adsorbate-free Ru(0001), band of the antisymmetric deformation of CH3 bonded to N (mixed with the umbrella of CH3 bonded to N; the higher in wavenumber of 2 such; 2 modes per cell) at the reacting site before the step NMe2* + H* → HNMe2 (earlier: HNMe2 dissociates at a bond to H), in-plane cell area of 1.0 nm² by r²SCAN+rVV10 -> portion of the band attributable to the stated motion 68 %
low-density a-InGaZnO4 (ρ = 5.53 g/cm³), O atom (of those within 4 Å) whose 1s level changes most at interstitial H (charge -1) by r²SCAN ΔSCF (remark: not checked against measurements; a learned potential made the glass; some sites include a lasting rearrangement of the glass; most sites probably have a lower form) -> 1σ scatter in ΔEB(O 1s) over 31 sites 0.32 eV
HF2⁻-induced Si–N bond scission at the Si(NH2)2-NH unit of the silicon nitride model ring Si(NH2)2NH(SiH2NH)2 in water, 3 additional explicit H₂O, etchant at 1 mol L⁻¹, associative reaction path by B3LYP-D4/C-PCM (remark: this method missed its lab check; ωB97M-V's Si-N barriers are far below those from measured etch rates) -> Gibbs free energy rise ΔG (25 °C, between the two barrier-defining points of ωB97M-V) 54.2 kJ/mol
amorphous multicomponent oxide with In, Ga and Zn cations in a mole ratio of 10:1:1, In atom (neighbours O at 2.08, 2.08, 2.09, 2.20 and 2.21 Å; nearest metal Zn at 3.02 Å; 4.16 Å from the defect) at an O vacancy (charge +1; the missing O was bonded to 2 Ga and 1 Zn; nearest metals Ga at 1.8 Å, Ga at 1.9 Å, Zn at 2.1 Å, Ga at 3.2 Å and In at 3.5 Å) by LAK on r²SCAN geometries (remark: not checked against measurements; a learned potential made the glass; it may ionize in a larger cell; the isotropic part lacks core polarization; this form is never the stable one in HSE06) -> ¹¹⁵In hyperfine tensor average (Axx + Ayy + Azz)/3 137 MHz, principal value of A(¹¹⁵In) with the smallest magnitude 132 MHz, ¹¹⁵In hyperfine coupling tensor principal component (intermediate in magnitude) 132 MHz, largest-magnitude principal value of the ¹¹⁵In hyperfine tensor 146 MHz